0.1% Zr-doped Cu with 140 nm grains and Σ5(310) GBs
functional: PBE activation and segregation energies in a Korhonen-type stress, solute and void model
log10 of the lifetime in hours: 6.39